First-principles data

the reaction SiF2CH3* → SiFCH3* + F* on Ir(111)
functional: optB88-vdW//rev-vdW-DF2
remark: not checked against measurements
reaction energy (each species adsorbed separately): 1.13 eV

amorphous HfO2 with 6.7 OH per nm², reaction [C2H5O]* + HfI4 → I* + [C2H5O]HfI3 at a full inhibitor layer of ethanol (bound by EtOH + OH* → C2H5O* + H2O; 5.9 per nm²), less one molecule per cell,, 1.19 nm² cell
functional: rev-vdW-DF2//r2SCAN+rVV10
remark: not checked against measurements; in the adsorbed product the ligand only bridges to the surface; one patch of a glass that a learned potential made
reaction energy (from the separated reactants to the adsorbed products): -1.16 eV

Al–ligand bond cleavage on Al-terminated RuAl(100) (Al(CH3CH(CH2)CH3)Cl* → AlCl* + CH3CH(CH2)CH3*)
functional: RPBE//rev-vdW-DF2
remark: this method puts whole depositions too far uphill
reaction energy (each species adsorbed separately): 0.29 eV

step in which adsorbed CH3CH(CH3)NCHCNC(CH2)CH3 and adsorbed O react to give adsorbed CH3CH(CH3)NCHCNC(CH2)CH2 and adsorbed OH on Ni(111)
functional: r2SCAN+rVV10//rev-vdW-DF2
remark: not checked against measurements; its magnetic state may differ from rev-vdW-DF2's
reaction energy (each species adsorbed separately): -0.07 eV

bare amorphous Al2O3, ligand transfer O* + NbF5 → O-NbF4* + F*, which hands F to a top Al atom (originally bonded to 3 O), 1.11 nm² cell
functional: r2SCAN+rVV10
remark: not checked against measurements; one patch of a glass that a learned potential made
reaction energy (from the separated reactants to the product): -2.68 eV
reaction energy (from the separated reactants to the product, at the best site found): -3.33 eV

W(110) with 5.3×10¹⁴ cm⁻² Cl adsorbed on the terrace, etch step *WOCl + *Cl → WOCl2(g) (the W is an adatom, and takes Cl from the terrace), 1.13 nm² supercell
functional: rev-vdW-DF2//r2SCAN+rVV10
remark: not checked against measurements
reaction energy (to the adsorbed products, before desorption): 0.71 eV
reaction energy (to the adsorbed product in its lowest form found): 0.26 eV

N2_ad → 2 N_ad on Ru(0001) with a preadsorbed F layer of 11.8 atoms nm⁻², supercell area of 1.02 nm²
functional: rev-vdW-DF2
remark: not checked against measurements
reaction energy (each species adsorbed separately): -0.01 eV

reaction Al(CH3CH(CH2)CH3)2(EtCp)* → Al(CH3CH(CH2)CH3)2* + (EtCp)* on Al/Ir-terminated IrAl(110)
functional: optB88-vdW//rev-vdW-DF2
remark: this method puts whole depositions too far uphill
reaction energy (each species adsorbed separately): -0.32 eV

a-Si3N4 with 4.3 NH2/nm² and 4.3 NH/nm², reaction NH2* + MeSH → SMe* + NH3 (MeSH = methanethiol), surface cell area 1.16 nm²
functional: r2SCAN+rVV10
remark: not checked against measurements; its edge-sharing tetrahedra may be unusually reactive; one patch of a glass that a learned potential made; the slab has a lower form
reaction energy (from the separated reactants to the adsorbed products): -0.61 eV
reaction energy (from the separated reactants to the separated products): -0.05 eV
desorption energy of the gaseous product: 0.56 eV

reaction SiC* → C* + Si* on Si-terminated Mo3Si(110)
functional: rev-vdW-DF2
remark: not checked against measurements
reaction energy (each species adsorbed separately): 0.44 eV

reaction between adsorbed Al(N(CH3)2)2 and adsorbed TaCl5 yielding Al(N(CH3)2)2Cl and TaCl4 adsorbates on aluminum-terminated Al3Ta(110)
functional: r2SCAN+rVV10//rev-vdW-DF2
remark: this method puts whole depositions too far uphill; the program warned about an electronic state
reaction energy (each species adsorbed separately): -1.62 eV

Si(100)-(2×1):H with one H per dimer atom, reaction Si-H* + aniline → Si-NHPh* + H2, surface cell area 1.18 nm²
functional: rev-vdW-DF2//r2SCAN+rVV10
remark: not checked against measurements
reaction energy (from the separated reactants to the adsorbed products): -0.42 eV
reaction energy (from the separated reactants to the separated products): -0.35 eV
desorption energy of the gaseous product: 0.07 eV

elementary step AlI3* + * → AlI2* + I* on Cu(111)
functional: rev-vdW-DF2
remark: this method puts whole depositions too far uphill
reaction energy (each species adsorbed separately): 0.03 eV

fragmentation of the cyclic adsorbate C(CH2CH3)(SiI)CHCHCHCH into ethyl-Cp and SiI adspecies on the nickel/silicon-terminated (111) facet of NiSi
functional: r2SCAN+rVV10//rev-vdW-DF2
remark: not checked against measurements
reaction energy (each species adsorbed separately): -1.21 eV

the reaction cyclo[CH2CH2CH2CH2CH]* → cyclo[CH2CH2CH2CHCH]* + H* on Si-terminated C49-TiSi2(021) (axes a < c < b)
functional: optB88-vdW//rev-vdW-DF2
remark: not checked against measurements
reaction energy (each species adsorbed separately): 0.20 eV

*CH2CCH → *CHCCH + *H on the Co/Si-terminated CoSi2(110) facet
functional: rev-vdW-DF2
remark: not checked against measurements
reaction energy (each species adsorbed separately): 0.65 eV

monoclinic ZrO2(-111), hydroxylated (4.5 bridging OH per nm²), reaction C6H11O* + H2O → C6H12O + OH* at a full inhibitor layer of 3-hexyne (bound by hexyne + H* → C6H11*; 3.0 per nm²), surface cell area 1.33 nm²
functional: rev-vdW-DF2//r2SCAN+rVV10
remark: r2SCAN+rVV10 missed its lab check on layers' densities and losses
reaction energy (from the separated reactants to the adsorbed products): -0.23 eV
reaction energy (from the separated reactants to the separated products): 0.60 eV
reaction energy (from the separated reactants to the separated products, with the surface annealed): 0.42 eV
desorption energy of the gaseous product: 0.83 eV

surface reaction RhCl(PF3)(ads) → RhCl(ads) + PF3(ads) on CN-covered Rh(111) (2.0 CN per nm²), supercell area of 1.01 nm²
functional: rev-vdW-DF2
remark: this method puts whole depositions too far uphill
reaction energy (each species adsorbed separately): -0.41 eV

Al(Me-amd)Cl* + Cl* formation from Al(Me-amd)Cl2* on the Al/Rh-terminated (110) facet of RhAl, Me-amd: N,N'-dimethylacetamidinate
functional: optB88-vdW//rev-vdW-DF2
remark: this method puts whole depositions too far uphill
reaction energy (each species adsorbed separately): -0.12 eV

H loss from cyclo[CH(O)CHCHCHCHCH]* to the surface, giving cyclo[CCHCHCH(O)CHCH]* + H*, on Mo(110)
functional: rev-vdW-DF2
remark: not checked against measurements
reaction energy (each species adsorbed separately): 0.07 eV

the reaction SiFCH3* → CH3* + SiF* on Si-terminated hexagonal MoSi2(10-11)
functional: RPBE//rev-vdW-DF2
remark: not checked against measurements
reaction energy (each species adsorbed separately): -0.12 eV

*Al(C2H5)2Cl → *Al(C2H5)2 + *Cl on the Al/Sc-terminated Al3Sc(111) facet
functional: RPBE//rev-vdW-DF2
remark: this method puts whole depositions too far uphill
reaction energy (each species adsorbed separately): -0.09 eV

pristine Pt(111), reaction Hf(NEtMe)4 → C12H31HfN4* + H* (by C-H scission; Hf(NEtMe)4 = tetrakis(ethylmethylamido)hafnium), surface cell area 1.07 nm²
functional: optB88-vdW//r2SCAN+rVV10
remark: not checked against measurements; its electronic state is in doubt
reaction energy (from the separated reactants to the adsorbed products, with the surface annealed): -3.46 eV

amorphous SiO2 with 4.1×10¹⁴ OH/cm², reaction C4H11O3Si* + H* → Si(nBu)(OH)3 at a full inhibitor layer of butyltrihydroxysilane (bound by Si(nBu)(OH)3 + H* → SiC4H11O2* + H2O; 2.8 per nm²), surface cell area 1.45 nm²
functional: ωB97M-V//r2SCAN+rVV10
remark: r2SCAN+rVV10 missed its lab check on layers' densities and losses; one patch of a glass that a learned potential made; the slab has a lower form
reaction energy (to the adsorbed products): 1.61 eV
reaction energy (to the separated products): 3.02 eV
desorption energy of the gaseous product: 1.41 eV